Simulation summary

formula & case & functional & remark & Eb relative to 4 isolated H atoms (Eb > 0 if bound), EF at the conduction band minimum of Si₀.₇₅Ge₀.₂₅ [eV] \\
\hline
Si vacancy with added 4 H near the interface of pseudomorphic Si0.75Ge0.25 on Si(001) & 3.4 Å into the Si from interface 1 & DFT-HSE06 & one site in one model; not checked against measurements & 11.44 \\